Computed values

compound & symmetry & case & measured & theory & remark & result \\
\hline
Zn6PAs3 & R-3m & - & - & PBEsol & - & V/N 19 Å³ per atom \\
ZnGa6SiN8 & P-42m & +3.6% shear strain between [110] and [001] & - & mBJ & - & m$_{e}$* 0.25 m0 \\
GaScO$_{3}$ & R3m, no. 160 & fixed GaAlO$_{3}$ cell & - & PBEsol & - & ε(0) 14 \\
ZrTiSi$_{2}$ & Pmmm, no. 47 & pressure: 6 GPa & - & LAK & - & calculated band gap 0.0 eV \\
PtCu$_{4}$ & R$\bar{3}$m, no. 166 & biaxially strained by +1% in the (0001) plane & - & r2SCAN & - & strain component in the direction normal to (0001) -0.816 % \\
AlNbO$_{4}$ & P$\bar{4}$m2, no. 115 & - & - & PBE & - & crystallographic density D$_{x}$ 5.052 g/cm^3; average nearest-neighbor distance ⟨d$_{NN}$⟩ 1.909 Å; lattice parameter a 3.403 Å; cell length c 5.219 Å; average distance from the Al site to its 4 nearest neighbors 1.911 Å \\
CdMgSe$_{2}$ & P3m1, no. 156 & - & - & PBE & - & lowest optical-branch frequency at the BZ center (negative for an imaginary mode) 44.04 1/cm \\
PdAuSn4Sb4 & C222 & +2.4% uniaxial strain along [010], other dimensions held & - & PBE & - & axial stress under uniaxial loading (tensile positive) 1.897 GPa \\
RuTiS$_{4}$ & Cmmm, no. 65 & pressure: 7.5 GPa & - & PBEsol & - & lattice parameter a 7.688 Å; unit cell dimension b 7.736 Å; cell length c 3.422 Å; crystallographic density D$_{x}$ 4.523 g/cm^3; average nearest-neighbor distance ⟨d$_{NN}$⟩ 2.289 Å; minimum first-shell distance around Ru 2.274 Å \\
WMoTe$_{4}$ & - & nanosheet, biaxially strained in plane by +1.6% & - & RPBE & - & m$_{e}$* 0.38 m0 \\
calcite-type FeBO$_{3}$ & R$\bar{3}$c, no. 167 & - & density 4.28 g/cm³ (trigonal, 298 K, X-ray density), a = 4.626, c = 14.496 Å (calcite structure) & PBEsol & not the ground state & crystallographic density D$_{x}$ 4.253 g/cm^3; average nearest-neighbor distance ⟨d$_{NN}$⟩ 1.511 Å; lattice parameter a 4.639 Å; cell length c 14.41 Å; average distance from the Fe site to its 6 nearest neighbors 2.029 Å \\
LiAgS & P4/nmm & - & - & PBE+SOC & - & V/N 16 Å³ per atom \\
CaZrCo$_{10}$ & P6/mmm, no. 191 & - & - & PET-OMat-S (machine-learned potential) & - & lowest optical-branch frequency at the BZ center (negative for an imaginary mode) 21.13 1/cm \\
In$_{2}$GaAl$_{2}$P$_{5}$ & Cm, no. 8 & biaxially strained by +0.75% in the (100) plane & - & PBEsol & - & largest In–ligand distance in the first coordination shell 2.552 Å; strain component in the direction normal to (100) -0.528 % \\
CoAgCu$_{2}$ & P4/mmm, no. 123 & - & - & PBE & - & total magnetic moment per atom 0.4 μB per atom \\
HfNb$_{3}$O$_{8}$ & Immm, no. 71 & - & - & MACE-MPA-0 (machine-learned potential) & without LO-TO splitting & highest optical phonon frequency at Γ 567 1/cm \\